Simulation summary

crystal; system; theory; remark; min E_seg vs. substitutional solute in bulk Ru (E_seg < 0: segregation favored) [eV]
Al segregated to the (213̄1) twin boundary of hcp Ru; 0.93 nm² per solute atom; RPBE; the same calculation in r2SCAN missed its lab check; -0.56